DFT results

clean NiSi(010) slab (Miller indices referred to the Pnma cell with b shortest), surface Ni atom (bonded to 4 Si, and to I of the adsorbate; 0.1 Å above the adsorbate-free surface's top heavy atom) beside reacted SiH2I2 (split into SiH2 (on Ni and Si), I (on Ni) and I (on Si)), adsorbate coverage of 0.89 per nm² / r2SCAN on r2SCAN+rVV10 geometries (remark: the thin slab distorts; the surface is metastable, as it has a lower form; other products may be lower) / net Bader charge of the nickel atom in the ground state: -0.41 e / Ni Bader charge (core-hole state, incl. hole charge): -0.05 e
bare NiAl(110), surface Ni atom (bonded to 6 Al and 3 Ni, and to N of the adsorbate; level with the adsorbate-free surface's top heavy atom) beside intact adsorbed benzotriazole, coverage 1.08 per nm² / r2SCAN on r2SCAN+rVV10 geometries / net Bader charge of the nickel atom in the ground state: -1.19 e / Ni Bader charge (core-hole state, incl. hole charge): -0.48 e